Computed values

## Cl/Al(111) at a coverage of 14.5 atoms/nm², recoil ejection of Cl from the surface, topmost Cl, bonded to 1 surface Al atom, initial velocity along the outward normal, 0.83 nm² supercell, T = 0 K
r²SCAN molecular dynamics results
remark: not checked against measurements
outward kinetic energy left to the Cl3Al once it has escaped (estimated after a recoil of 4.307 eV): 0.50 eV
outward kinetic energy left to the Cl3Al once it has escaped (estimated after a recoil of 5.336 eV): 1.21 eV
outward kinetic energy left to the Cl3Al once it has escaped (estimated after a recoil of 5.939 eV): 1.49 eV
outward kinetic energy left to the Cl once it has escaped (estimated after a recoil of 7.371 eV): 0.24 eV